First-principles data

compound, method, remark, result
non-crystalline 80SnO2–14GeO2–6ZnO (mol%), r2SCAN+rVV10, a learned potential made the glass; this method failed its lab check; its conductivities tend to be low, AF thermal conductivity at 100 K 0.417 W m-1 K-1; AF thermal conductivity at 150 K 0.556 W m-1 K-1; AF thermal conductivity at 200 K 0.653 W m-1 K-1; AF thermal conductivity at 250 K 0.721 W m-1 K-1; AF thermal conductivity at 400 K 0.828 W m-1 K-1; AF thermal conductivity at 500 K 0.861 W m-1 K-1
non-crystalline Sb25Ge13Se37Te25, r2SCAN+rVV10, a learned potential made the glass; this method failed its lab check; its conductivities tend to be low, AF thermal conductivity at 100 K 0.133 W m-1 K-1; AF thermal conductivity at 150 K 0.140 W m-1 K-1; AF thermal conductivity at 200 K 0.142 W m-1 K-1; AF thermal conductivity at 250 K 0.143 W m-1 K-1; AF thermal conductivity at 400 K 0.145 W m-1 K-1; AF thermal conductivity at 500 K 0.145 W m-1 K-1
amorphous Si70C17B13 at 2.531 g/cm³, r2SCAN+rVV10, a learned potential made the glass; this method failed its lab check; its conductivities tend to be low, AF thermal conductivity at 600 K 0.876 W m-1 K-1
amorphous In59Zn41 oxide, r2SCAN+rVV10, a learned potential made the glass; this method failed its lab check; its conductivities tend to be low, AF thermal conductivity at 600 K 0.870 W m-1 K-1